When Rb3CeY2S6 (space group C2/m) is calculated with r2SCAN+rVV10 shifted to the HSE06 gap, the n∞ is 1.99, the electronic contribution to the dielectric constant is 3.96, the index of refraction n for 589 nm light is 2.04, the double refraction at long wavelengths is 0.072, the optical anisotropy Δn (589 nm) is 0.083 and the νd is 27. We ran r2SCAN+rVV10 on C₂₄H₂₃BrO₃ (space group P1, #1) and found that its elastic stiffness C44 is 4.9 GPa, its elastic stiffness C55 is 4.4 GPa, its elastic stiffness C66 is 6.1 GPa, its elastic stiffness C14 is 0.5 GPa, its elastic stiffness C15 is -1.0 GPa and its elastic stiffness C16 is 0.6 GPa. We ran r2SCAN meta-GGA on VFe₄ (space group P4₂/m, #84) and found that its plasma energy ħω_p is 3.76 eV, its Fermi-surface rms average of vF is 4.27 ×10⁵ m/s, its figure of merit ρ0λ is 16.1 ×10⁻¹⁶ Ω m², its plasma frequency along the direction where it is lowest is 3.70 eV, its Drude plasma energy (maximum over directions) is 3.86 eV and its electrical resistivity times electron mean free path (ρ·λ) for transport along the best axis is 15.4 ×10⁻¹⁶ Ω m². We ran r2SCAN+U on Na2LiUCl6 (space group R3) and found that its ΔEf is -2.1 eV atom⁻¹. When Tl₂PbHgO₂ (space group P2₁/m, #11) is calculated with r2SCAN+rVV10 shifted to the HSE06 gap, the calculated absorption onset relative to the band gap is 0.75 eV, the threshold energy for direct absorption of 10 per micrometer is 1.90 eV, the linear absorption coefficient (direct transitions, 589 nm) is 11 per μm and the η_max of an ideal 0.5 μm thick solar cell (direct transitions only) is 8.3 %. When CsMoH2Cl8 (space group P-1) is calculated with r2SCAN+U+rVV10, the 5p-projected electron count per Cs site in the occupied bands is 6.0, the VBM-referenced center of mass of the occupied Cs 5p partial DOS is -6.19 eV, the 4d-projected electron count per Mo site in the occupied bands is 4.4, the 1s-projected electron count per H site in the occupied bands is 0.4, the VBM-referenced center of mass of the occupied H 1s partial DOS is -5.22 eV and the 3p-projected electron count per Cl site in the occupied bands is 5.3. We ran r2SCAN meta-GGA on Lu2Ta2O7Cl2 (space group C2/m) and found that its mean atomic volume is 14 Å³/atom. We ran r2SCAN meta-GGA on LiTaFeGe (space group F-43m, #216) and found that its Li–Ge nearest-neighbor distance is 2.54 Å, its Li–Ta nearest-neighbor distance is 2.54 Å and its Ta–Fe nearest-neighbor distance is 2.54 Å. When LaFe2Al3 (space group P6/mmm) is calculated with r2SCAN meta-GGA, the bare conduction-electron plasma energy Ep is 3.92 eV, the minimum unscreened plasma energy over polarizations is 3.79 eV, the energy of the lowest plasmon mode is 14.33 eV, the solar absorptance of an opaque sample is 46 %, the visible transmittance T_vis at a film thickness of 10 nm is 23 % and the spectral extent of optical hyperbolicity is 0.00 eV. When Sr₂CuGa₃ (space group Fmmm, #69) is calculated with r2SCAN meta-GGA, the bulk modulus −V(∂P/∂V) is 44.1 GPa. We ran r2SCAN meta-GGA on SrHf₄(AsO₄)₆ (space group R-3, #148) and found that its basal-plane hole effective mass is 35 mₑ and its c-axis hole mass mh,c is 21 mₑ. When Mg₂Pd₄Pt₃ (space group C2/m, #12) is calculated with r2SCAN meta-GGA, the 4d-projected electron count per Pd site in the occupied bands is 9.4, the Pd 4d-band center vs. EF (occupied states) is -2.68 eV, the 5d-projected electron count per Pt site in the occupied bands is 9.1 and the Pt 5d-band center vs. EF (occupied states) is -2.93 eV. We ran r2SCAN meta-GGA on MoN₂ (space group P6₃/mmc, #194) and found that its VB1–VB2 splitting is 0.00 eV. When Y₄Ru₂CuZn (space group R-3m, #166) is calculated with r2SCAN meta-GGA, the Zn NQCC (absolute value) is 0.604 MHz and the highest Zn NQR frequency is 0.181 MHz. When CdBO₂(OH) (space group P2₁/c, #14) is calculated with r2SCAN meta-GGA, the 4d-projected electron count per Cd site in the occupied bands is 10, the VBM-referenced center of mass of the occupied Cd 4d partial DOS is -6.13 eV, the 1s-projected electron count per H site in the occupied bands is 0.4, the VBM-referenced center of mass of the occupied H 1s partial DOS is -6.96 eV, the 2p-projected electron count per B site in the occupied bands is 1.1 and the VBM-referenced center of mass of the occupied B 2p partial DOS is -4.56 eV. When Hf4Pd3Pt (space group Pm) is calculated with r2SCAN meta-GGA, the N(EF) is 0.66 per eV per atom. We ran r2SCAN meta-GGA on YScS₂ (space group R-3m, #166) and found that its bare conduction-electron plasma energy Ep is 6.28 eV, its minimum unscreened plasma energy over polarizations is 6.21 eV, its energy of the lowest plasmon mode is 2.98 eV, its width of the transparency window above the plasmon is 0.00 eV, its plasmonic quality factor −ε1/ε2 at 633 nm is 3.2 and its solar absorptance of an opaque sample is 24 %. We ran r2SCAN meta-GGA on La₃Ir₄Ga₂ (space group C2/m, #12) and found that its bulk modulus K is 114 GPa. We ran r2SCAN meta-GGA on ScIr₂Al (space group Fm-3m, #225) and found that its N(EF) including spin-orbit coupling is 0.06 per eV per atom and its cohesive energy per atom with spin-orbit coupling (SOC) is 6.16 eV atom⁻¹. We ran r2SCAN+SOC on Y₃O₂F₅ (space group Pnma, #62) and found that its hole-band spin splitting is 0.00 meV, its valence-band spin-splitting constant is 0.00 eV Å, its energy separation of the spin-split conduction bands is 0.00 meV and its SOC-induced spin-splitting parameter α (conduction band) is 0.00 eV Å. We ran r2SCAN meta-GGA on CrMo₂S₄ (space group C2/c, #15) and found that its largest spin magnetic moment in an atom-centered sphere is 3.22 μ_B. We ran r2SCAN meta-GGA on Co₂VSi (space group Fm-3m, #225) and found that its G is 110 GPa, its modulus of elasticity in tension is 287 GPa, its Poisson's ratio ν is 0.30, its theoretical density is 7.33 g/cm^3, its bulk modulus −V(∂P/∂V) is 242 GPa and its elastic anisotropy index Aᵁ is 1.0. We ran r2SCAN meta-GGA on AgInGa11 (space group C2/m) and found that its Vzz at the Ag nucleus is -2.25 ×10²¹ V/m², its EFG asymmetry (Ag) is 0.72, its Vzz at the In nucleus is 9.49 ×10²¹ V/m², its EFG asymmetry (In) is 0.45, its In NQCC (absolute value) is 177 MHz and its highest In NQR frequency is 29.0 MHz. We ran r2SCAN+U on NiB₂S₄O₁₆ (space group C2/c, #15) and found that its average Bader volume per Ni atom is 8.7 Å^3, its average Bader volume per B atom is 1.1 Å^3, its average Bader volume per S atom is 3.5 Å^3 and its average Bader volume per O atom is 15.2 Å^3. We ran r2SCAN meta-GGA on HfZr₂As₃ (space group Immm, #71) and found that its elastic stiffness C11 is 213 GPa, its elastic stiffness C12 is 38.7 GPa, its elastic stiffness C13 is 131 GPa, its elastic stiffness C22 is 310 GPa, its elastic stiffness C23 is 37.3 GPa and its elastic stiffness C33 is 214 GPa. When Mg₆MnN₅ (space group P6₃/mcm, #193) is calculated with r2SCAN meta-GGA, the magnetization M is 0.0 Bohr magnetons per atom. When ordered TlI₀.₆Br₀.₄ (space group C2/m, #12) is calculated with r2SCAN+rVV10 shifted to the HSE06 gap, the calculated absorption onset relative to the band gap is 0.09 eV, the threshold energy for direct absorption of 10 per micrometer is 3.50 eV, the linear absorption coefficient (direct transitions, 589 nm) is 0.00 per μm and the η_max of an ideal 0.5 μm thick solar cell (direct transitions only) is 8.6 %. When Ga₂AlCrSe₆ (space group C2/c, #15) is calculated with r2SCAN meta-GGA, the Vzz at the Ga nucleus is 3.88 ×10²¹ V/m², the EFG asymmetry (Ga) is 0.75, the Ga NQCC (absolute value) is 16.1 MHz, the highest Ga NQR frequency is 8.75 MHz, the Vzz at the Al nucleus is -1.42 ×10²¹ V/m² and the EFG asymmetry (Al) is 0.08. We ran r2SCAN meta-GGA on Nb₁₂Pd₃In (space group Pmmm, #47) and found that its shortest Nb–Nb bond length is 2.51 Å, its Nb–Pd nearest-neighbor distance is 2.88 Å and its Nb–In nearest-neighbor distance is 2.92 Å. When ordered SnTe₀.₅Se₁.₅ (space group Pm, #6) is calculated with r2SCAN+rVV10, the elastic stiffness C44 is 36.0 GPa, the elastic stiffness C55 is 8.6 GPa, the elastic stiffness C66 is 8.5 GPa, the elastic stiffness C15 is -0.2 GPa, the elastic stiffness C25 is 0.9 GPa and the elastic stiffness C35 is -1.7 GPa. When In₁₁S₁₆ (space group P-4m2, #115) is calculated with r2SCAN meta-GGA, the ΔEf is -0.7 eV atom⁻¹. We ran r2SCAN meta-GGA on ScAu₂In (space group P4/mmm, #123) and found that its optical dielectric constant (real part, 633 nm) is -7.1 and its dielectric loss factor ε″ at 633 nm wavelength is 14.